Computed values

| Crystal | System | Method | Remark | Result |
|---|---|---|---|---|
| regular aluminum–tin bond near the interface of amorphous Al2O3 on SnO(001) | 0.7 Å into the SnO from interface 1, total charge +1, reaction: Al-H-Sn → Al-Sn + H on a nearby anion | HISS + transition-state theory with a kT/h prefactor | one path at one site in one model; not checked against measurements | common logarithm of the forward rate coefficient in s⁻¹, with zero-point correction, at 125 °C 5.7; common logarithm of the forward rate coefficient in s⁻¹, with zero-point correction, at 400 °C 8.9; base-10 logarithm of the reverse rate constant (s⁻¹) including zero-point energy at 125 °C -7.7; base-10 logarithm of the reverse rate constant (s⁻¹) including zero-point energy at 400 °C 0.9 |
| a Ga dangling bond (backed by three N) near the interface of SiO2 on the polar faces of GaN | 0.7 Å into the GaN from interface 1, the Ga face, (0001), of GaN against SiO2, total charge 0, reaction: Ga-H → bare Ga + H on a nearby anion | RPBE + transition-state theory with a kT/h prefactor | one path at one site in one model; more than one step, with one saddle converged; not checked against measurements | common logarithm of the forward rate coefficient in s⁻¹, with zero-point correction, at 125 °C -15.4; common logarithm of the forward rate coefficient in s⁻¹, with zero-point correction, at 400 °C -3.6; base-10 logarithm of the reverse rate constant (s⁻¹) including zero-point energy at 125 °C 7.8; base-10 logarithm of the reverse rate constant (s⁻¹) including zero-point energy at 400 °C 10.1 |
| SiO2/Si0.5Ge0.5(001) interface with the Si0.5Ge0.5 strained to Si | Si dangling bond (backed by two Si and one Ge, a centre of the Pb family) near the interface, 0.9 Å into the Si0.5Ge0.5 from interface 1, total charge 0, reaction: Si-H + H′2 → Si-H′ + HH′ | r²SCAN+rVV10 + transition-state theory with a kT/h prefactor | one path at one site in one model; the same calculation in HSE06 missed its lab check | common logarithm of the forward rate coefficient in s⁻¹, with zero-point correction, at 125 °C -17.9; common logarithm of the forward rate coefficient in s⁻¹, with zero-point correction, at 400 °C -5.1 |
| SiO2/Si0.75Ge0.25(001) interface with the Si0.75Ge0.25 strained to Si | Si dangling bond (backed by two Si and one Ge, a centre of the Pb family) near the interface, 0.9 Å into the Si0.75Ge0.25 from interface 1, total charge +1, reaction: Si-H → H in one of that atom's back bonds | HSE06 + transition-state theory with a kT/h prefactor | one path at one site in one model; a carrier stays in the bands, so the reacting atoms have another charge; this method missed its lab check | common logarithm of the forward rate coefficient in s⁻¹, with zero-point correction, at 125 °C -8.5; common logarithm of the forward rate coefficient in s⁻¹, with zero-point correction, at 400 °C 0.5 |
| a Ge dangling bond (backed by three Ge) near the interface of GeO2 on Ge(001) | 0.9 Å into the Ge from interface 1, total charge 0, reaction: Ge-H → bare Ge + H on a nearby anion | RPBE + transition-state theory with a kT/h prefactor | one path at one site in one model; not checked against measurements | common logarithm of the forward rate coefficient in s⁻¹, with zero-point correction, at 125 °C 9.2; common logarithm of the forward rate coefficient in s⁻¹, with zero-point correction, at 400 °C 11.0 |
| V_O near the a-ZrO2/a-Al2O3 interface | 5.2 Å into the amorphous Al2O3 from interface 1, total charge 0, reaction: the O vacancy + H2 → 2 H on its cations | HSE06 + transition-state theory with a kT/h prefactor | one path at one site in one model; not checked against measurements | common logarithm of the forward rate coefficient in s⁻¹, with zero-point correction, at 125 °C 6.8; common logarithm of the forward rate coefficient in s⁻¹, with zero-point correction, at 400 °C 9.5; base-10 logarithm of the reverse rate constant (s⁻¹) including zero-point energy at 125 °C -12.8; base-10 logarithm of the reverse rate constant (s⁻¹) including zero-point energy at 400 °C -2.1 |
| Ge DB backed by three Ge atoms near the Ge(001)/HfO2 interface | 0.7 Å into the Ge from interface 2, the lower (001) face of Ge against HfO2, total charge 0, reaction: Ge-H + H2O → Ge-OH + H2 | HISS + transition-state theory with a kT/h prefactor | one path at one site in one model; may include a change elsewhere in the stack; not checked against measurements | common logarithm of the forward rate coefficient in s⁻¹, with zero-point correction, at 125 °C -7.1; common logarithm of the forward rate coefficient in s⁻¹, with zero-point correction, at 400 °C 1.3; base-10 logarithm of the reverse rate constant (s⁻¹) including zero-point energy at 125 °C -9.1; base-10 logarithm of the reverse rate constant (s⁻¹) including zero-point energy at 400 °C 0.1 |
| an O vacancy near the interface of SiO2 on relaxed Si0.25Ge0.75(001) | 0.1 Å into the Si0.25Ge0.75 from interface 1, total charge +1, reaction: Si-H-Si → Si-Si + H on a nearby anion | r²SCAN + transition-state theory with a kT/h prefactor | one path at one site in one model; not checked against measurements | common logarithm of the forward rate coefficient in s⁻¹, with zero-point correction, at 125 °C -10.4; common logarithm of the forward rate coefficient in s⁻¹, with zero-point correction, at 400 °C -0.7 |